## MoO3 [P4/nmm]
r2SCAN results
transverse elastic wave velocity in the polycrystal: 4.239 km s⁻¹
Debye temperature from elastic wave velocities: 577.3 K
experiment: MoO3 (Pnma): Debye temperature = 340 K (calorimetric, specific heat)

## ordered Mg0.5Cd0.5Zr3 [#65]
r2SCAN results
transverse elastic wave velocity in the polycrystal: 2.622 km s⁻¹
Debye temperature from elastic wave velocities: 309.2 K

## PdPt2Ni5 [#65]
MACE-MPA-0 (machine-learned potential) results
transverse elastic wave velocity in the polycrystal: 2.523 km s⁻¹
Debye temperature from elastic wave velocities: 359.9 K

## ordered Na0.75Li0.25TiIrSn [#215]
MACE-MPA-0 (machine-learned potential) results
transverse elastic wave velocity in the polycrystal: 2.259 km s⁻¹
Debye temperature from elastic wave velocities: 295.9 K

## Rb2TiBrCl5 [#107]
PBEsol results
transverse elastic wave velocity in the polycrystal: 1.514 km s⁻¹
Debye temperature from elastic wave velocities: 166.2 K

## ordered BeSn0.5Si0.5Sb0.5As1.5 [#1]
PBEsol results
transverse elastic wave velocity in the polycrystal: 3.008 km s⁻¹
Debye temperature from elastic wave velocities: 355.9 K
directionally averaged hole effective mass (harmonic mean): 0.153 m_0

## GaAl2AsSb2 [#119]
PBEsol results
transverse elastic wave velocity in the polycrystal: 2.671 km s⁻¹
Debye temperature from elastic wave velocities: 295.7 K

## Zn6Te5Se [#23]
SevenNet-l3i5 (machine-learned potential) results
transverse elastic wave velocity in the polycrystal: 1.869 km s⁻¹
Debye temperature from elastic wave velocities: 211.1 K

## Ag3Pt2Cu3 [#12]
EAM (force field) results
transverse elastic wave velocity in the polycrystal: 1.925 km s⁻¹
Debye temperature from elastic wave velocities: 265.1 K

## Sc8MnFeAl6 [#139]
PET-OMat-S (machine-learned potential) results
transverse elastic wave velocity in the polycrystal: 3.541 km s⁻¹
Debye temperature from elastic wave velocities: 444.4 K

## ordered Mg0.2Cd0.4Zn0.4S [#44]
PBEsol results
transverse elastic wave velocity in the polycrystal: 2.349 km s⁻¹
Debye temperature from elastic wave velocities: 280.8 K

## V4Mn7NiGa4 [#215]
SevenNet-0 (machine-learned potential) results
transverse elastic wave velocity in the polycrystal: 2.135 km s⁻¹
Debye temperature from elastic wave velocities: 312.2 K